Simulation summary

r2SCAN+rVV10 run on monoclinic IrNiCu2 (C2/m), +2% biaxial strain in the (100) plane finished: density of states within about 0.2 eV of the Fermi level = 0.988 states/eV per atom, mean Fermi velocity = 2.825 10⁵ m/s
SCAN0 run on AlSbSe (Cm) finished: computed band gap = 2.35 eV
RPA@PBEsol run on cubic TiNbCo4 (F-43m) (remark: doubtful: it includes the strain energy of another functional's geometry) finished: formation energy = -0.17 eV per atom
PBEsol run on BaNiSe3 (P63/mmc) finished: density = 6.270 g/cm³, mean distance to the nearest neighbour = 2.591 Å, lattice constant a = 6.563 Å, lattice constant c = 6.147 Å, mean distance from the Se site to its 2 nearest neighbours = 2.418 Å
r2SCAN run on tetragonal ZrTlAl2 (P4/mmm) (remark: doubtful) finished: mean Fermi velocity = 6.168 10⁵ m/s
r2SCAN run on orthorhombic Zn2Cd2SeTe3 (Amm2) finished: computed smallest direct gap = 0.918 eV
PET-OMAD-S (machine-learned potential) run on trigonal Zr6C (P-31m) finished: bulk modulus = 92 GPa
HSE06 run on hexagonal BaLiBi (P6_3/mmc), +3.6% shear strain between [0001] and [1-100] finished: computed smallest direct gap = 1.125 eV, hole mass (harmonic mean over directions) = 0.180 m_e, energy relative to the unstrained cell = 2.714 meV/atom, shear stress = 0.886 GPa
PBEsol run on AgScInAl (Pmmm), -0.75% uniaxial strain along [010] finished: density of states within about 0.2 eV of the Fermi level = 0.519 states/eV per atom, mean Fermi velocity = 6.140 10⁵ m/s, energy relative to the unstrained cell = 0.383 meV/atom, uniaxial stress, positive in tension = -0.783 GPa
r2SCAN run on Zr8W (I4/mmm), +0.5% biaxial strain in the (001) plane finished: strain normal to the (001) plane = -0.608 %
PBEsol+D3(BJ) run on triclinic NaGaCl3Br (P1) finished: mean electron effective mass = 0.57 electron masses
r2SCAN run on tetragonal Pb2AlTaO6 (P4/mmm), on the lattice of Pb2FeTaO6 finished: onset of strong absorption (10 per μm) = 3.717 eV, reflectance at 589 nm = 19.39 %, refractive index at 589 nm = 2.574, extinction coefficient at 589 nm = 0.000, refractive index at 193 nm = 2.236, extinction coefficient at 193 nm = 1.744